Calculated properties

- orthorhombic Na2FeBr4 [Cmmm, no. 65], Te_Br defect (4-fold site), 1/16 substitution: r2SCAN+rVV10 net μ_spin per cell 17 μ_B
- tetragonal Sc2ZrIr9 [P4/mmm, no. 123], V_Ir (q = 0) defect (site 1 of 4), 24 atoms per supercell, pure elements as reference: HSE06 (remark: doubtful: it includes the strain energy of another functional's geometry) E_form 3.0 eV
- orthorhombic SnGeS2Se2 [P222, no. 16]: r2SCAN+D3(BJ) volume per atom 29 Å³/atom
- tetragonal Nb4O5 [P42/nmc, no. 137]: OFR2 average DOS within approximately ±0.4 eV of the Fermi level 0.318 states/eV per atom
- orthorhombic Ag3BrI2 [Imm2, no. 44], (010) slab, 20.2 Å thick: HSEsol computed lowest direct band-gap energy E_dir 2.486 eV
- orthorhombic YWC2 [Pnma, no. 62]: r2SCAN computed band gap Eg 0.0 eV
- orthorhombic ordered Sn0.2Ge0.6Si0.2 [Imm2, no. 44], Si_Ge (q = 0) defect (site 3 of 6), supercell size: 30 atoms: PBEsol average DOS within approximately ±0.4 eV of the Fermi level 0.067 states/eV per atom
- monoclinic CrFeSb4 [P2/m, no. 10], (110) slab, 5.5 Å thick: PBEsol γ_surf 0.6 J/m^2
- Cs2SnZn2Te4 [C2/m], (010) surface, 6.7 Å film: vdW-DF3-opt1 computed band gap Eg 1.2 eV
- rhombohedral Ni3Cu3Al2 [R3m, no. 160], Al_Cu (q = 0) defect (next to 4 Al, 1 Cu and 3 Ni), 32 atoms per supercell, pure elements as reference: AM05 (remark: doubtful: it includes the strain energy of another functional's geometry) E_form -0.3 eV
- Mn3Fe8Si5 [Pm-3m], neutral Si vacancy (site 2 of 3), 32-atom cell: PBEsol average DOS within approximately ±0.4 eV of the Fermi level 0.729 states/eV per atom, spin polarization near EF 69.99 %, net μ_spin per cell 14 μ_B, maximum spin magnetic moment on a single atom 2.283 μ_B
- tetragonal IrGaAl4 [I41/amd, no. 141], (010) slab, 6.3 Å thick: r2SCAN+rVV10+SOC WF 4.6 eV
- orthorhombic NaLaC2O6 [Pmc21, no. 26], B_C defect (site 1 of 2), 1/8 substitution: OFR2 (remark: doubtful) net μ_spin per cell 1 μ_B
- hexagonal CaYPt4Sn2 [P-6m2, no. 187], (11-20) slab, 11.3 Å thick: r2SCAN+SOC (remark: doubtful: it includes the strain energy of another functional's geometry) γ_surf 1.2 J/m^2
- trigonal Sc3Ag4Ge2 [P31m, no. 157], Ag_i (q = 0) defect, 27 atoms per supercell, pure elements as reference: PBEsol E_form 2.6 eV
- monoclinic Sr3Mg2Al4 [C2/m, no. 12], (010) slab, 9.6 Å thick: PBEsol average DOS within approximately ±0.2 eV of the Fermi level 0.645 states/eV per atom
- orthorhombic Ga3AlP3As [Pmm2, no. 25], As_P (q = 0) defect (site 4 of 6), 32 atoms per supercell, pure elements as reference: SOGGA (remark: doubtful: it includes the strain energy of another functional's geometry) E_form 0.2 eV
- BaAg4Zn [P-6m2]: r2SCAN+SOC volume per atom 22 Å³/atom
- gamma-titanium aluminide: rSCAN average DOS within approximately ±0.4 eV of the Fermi level 0.816 states/eV per atom
- orthorhombic Hf2Ti2Al3 [Cmmm, no. 65], V_Hf (q = 0) defect, supercell size: 28 atoms: r2SCAN+SOC average DOS within approximately ±0.4 eV of the Fermi level 0.677 states/eV per atom
- orthorhombic Pb2CdS3 [Imm2, no. 44]: rev-vdW-DF2 (remark: doubtful: it includes the strain energy of another functional's geometry) formation enthalpy -0.6 eV per atom
- tetragonal HfZrTi2Pd4Cu4Al4 [I-42m, no. 121]: PBEsol computed band gap Eg 0.0 eV
- tetragonal Ir2AuZn3 [P4/mmm, no. 123], (110) slab, 8.7 Å thick: WC (remark: doubtful: it includes the strain energy of another functional's geometry) γ_surf 1.7 J/m^2
- TaNbMoMn [F-43m]: HSE06 average DOS within approximately ±0.2 eV of the Fermi level 0.695 states/eV per atom, avg. Fermi velocity vF 5.296 10⁵ m/s
- InGa7Se4S4 [Pm], neutral Ga interstitial, 32-atom cell: r2SCAN+D3(BJ) maximum host-atom displacement Δr_max 0.222 Å
- Tl2ZrF6 [P-3m1], (10-10) surface, 10.5 Å film: HSE06 mean nearest-neighbor separation 2.171 Å, slab thickness between the outermost nuclei 8.792 Å, smallest interatomic separation 1.972 Å
- orthorhombic Ca3MnCo2Ru3P6 [F222, no. 22]: SOGGA11 (remark: doubtful: it includes the strain energy of another functional's geometry) mixing enthalpy with respect to I-4m2 CaMnRuP2 and I-4m2 CaCoRuP2 -16.47 meV per atom
- laitakarite (Bi4Se3), Si_Bi defect (3-fold site), 1/16 substitution: r2SCAN+rVV10 ΔE_sub 1.4 eV
- orthorhombic RuIr3Si2 [Pmc21, no. 26], Au_Ir defect (next to 6 Ir, 2 Ru and 5 Si), 1/12 substitution: TM (remark: doubtful: it includes the strain energy of another functional's geometry) ΔE_sub 1.3 eV
- tetragonal MgCdHg2Te4 [I-42m, no. 121], Zn_Hg defect, 1/8 substitution: HSE06 computed largest gap near EF 1.177 eV, computed E_LUMO − E_HOMO 1.177 eV
- orthorhombic Zr3Co4Ge2Si2 [Immm, no. 71], V_Si (q = 0) defect, supercell size: 33 atoms: r2SCAN average outward relaxation of the first-neighbor shell around the defect 0.071 Å, maximum host-atom displacement Δr_max 1.877 Å
- tetragonal Ba3Sc2O7 [I4/mmm, no. 139], V_Ba (q = 0) defect (12-fold site), supercell size: 24 atoms: r2SCAN average DOS within approximately ±0.4 eV of the Fermi level 1.146 states/eV per atom